First-principles data

According to r2SCAN+D4, Ba2CaMg6Sb6 in P-31m (remark: doubtful: it includes the strain energy of another functional's geometry) has an energy of mixing ΔE_mix (reference states: CaMg2Sb2 and BaMg2Sb2, both in space group P-3m1) of 15.60 meV atom⁻¹.
At the revM06 level, BaCa2Mg6Sb6 in P-31m (remark: doubtful: it includes the strain energy of another functional's geometry) shows an energy of mixing ΔE_mix (reference states: CaMg2Sb2 and BaMg2Sb2, both in space group P-3m1) of 17.72 meV atom⁻¹.